Simulation summary

monoclinic Na₄FeO₃ (space group Cc, monoclinic) was studied in r²SCAN+U, where its shear modulus equals 23 GPa and its Young's modulus equals 60 GPa. monoclinic RaCuCdF₇ (space group P2₁/c, monoclinic) was studied in r²SCAN+U, where its shear modulus equals 21 GPa and its Young's modulus equals 57 GPa. Within r²SCAN+rVV10, monoclinic BiS₂ (bismuth disulfide) (space group C2/m, monoclinic) is found to have a shear modulus of 21 GPa and a Young's modulus of 52 GPa. Within r²SCAN+U, orthorhombic Mn₂TiO₄ (manganese orthotitanate) (space group Pnma, orthorhombic) is found to have a shear modulus of 36 GPa and a Young's modulus of 98 GPa. Within r²SCAN+rVV10, tetragonal In₂TeS₂ (space group I4₁md, tetragonal) is found to have a shear modulus of 13 GPa and a Young's modulus of 33 GPa. ThPd4 (space group P4/m) was studied in r²SCAN, where its shear modulus equals 54 GPa and its Young's modulus equals 145 GPa. Within r²SCAN, Ba6Mg11F34 (space group P-1) is found to have a shear modulus of 38 GPa and a Young's modulus of 96 GPa. Within r²SCAN+rVV10, orthorhombic Pd₃Sn₂Sb (space group Cmcm, orthorhombic) is found to have a shear modulus of 32 GPa and a Young's modulus of 87 GPa. orthorhombic Pt₂S₃ (platinum sesquisulfide) (space group Cmmm, orthorhombic) was studied in r²SCAN+D4, where its shear modulus equals 30 GPa and its Young's modulus equals 83 GPa. orthorhombic Ba₃TeO₄Br₂ (space group Amm2, orthorhombic) was studied in r²SCAN, where its shear modulus equals 16 GPa and its Young's modulus equals 41 GPa. Within r²SCAN, double perovskite Sr₂LuBiO₆ is found to have a shear modulus of 73 GPa and a Young's modulus of 186 GPa. Within r²SCAN, Cr8Tc (space group I4/mmm) is found to have a shear modulus of 120 GPa and a Young's modulus of 276 GPa.